Calculated properties

ZrO2 (space group P42/nmc), P on O's site, with the pure elements as reservoirs; HSE06 (remark: an unsure finite-size correction; not checked against measurements); formation energy with Fermi level in mid gap: 1.99 eV; most stable charge with Fermi level in mid gap: 7 e; formation energy with Fermi level at valence band top (charge +7): -18.09 eV
4H-SiC, titanium replacing silicon (Ti_Si), 2a site, 4-fold coordinated by C, average neighbour distance 1.88 Å, with elemental reservoirs; HSE06 (remark: a hybrid suits this metal reservoir poorly; not checked against measurements); formation energy with Fermi level in mid gap: 0.93 eV; most stable charge with Fermi level in mid gap: 0.00 e; formation energy with Fermi level at valence band top (charge 0): 0.93 eV; formation energy with Fermi level at valence band top (charge -1): 3.88 eV